r²SCAN predicts that BaCoP2Rh (No. 119) has a net spin moment of 0.0 Bohr magnetons per atom.
r²SCAN gives Al4Pd2SrY (No. 38) a V/N of 21 Å^3/atom.
r2SCAN+U gives Na3NiO3 (No. 2) an avg. Bader vol. (Na) of 8.9 Å^3, an avg. Bader vol. (Ni) of 11.1 Å^3 and an avg. Bader vol. (O) of 18.8 Å^3.
r²SCAN predicts that Al2Pt7Sr3 (No. 166) has a V/N of 19 Å^3/atom.